{"compound": "FrGeAt3", "space_group": "R3m", "method": "hybrid DFT (HSE06)", "computed smallest direct band-gap energy E_g,dir [eV]": 0.89, "computed energy gap including spin-orbit interaction [eV]": 0.36, "computed smallest same-k valence-to-conduction gap with SOC [eV]": 0.37}
{"compound": "tetragonal CuTl3F6", "space_group": "I4/mmm", "method": "r2SCAN+U", "computed smallest direct band-gap energy E_g,dir [eV]": 0.37, "computed energy gap including spin-orbit interaction [eV]": 0.22}